{"formula": "Mn2RuSi", "sg": "F-43m", "xc": "LDA", "remark": "doubtful: it includes the strain energy of another functional's geometry", "enthalpy of formation [eV atom⁻¹]": -0.13}